Computed values

We ran BEEF-vdW on rev-vdW-DF2 geometries on an ordered monolayer of the carboxylic acid C5H10O2 (R-COOH → RCOO* + ½ H2, R = butyl) on bare Co(0001) (5.44 molecules per nm², 2 per cell) (remark: not checked against measurements; uncertain by about 0.2 μB) and found that its ΔM_spin of the FM slab upon adsorption is 0.0 μB per molecule.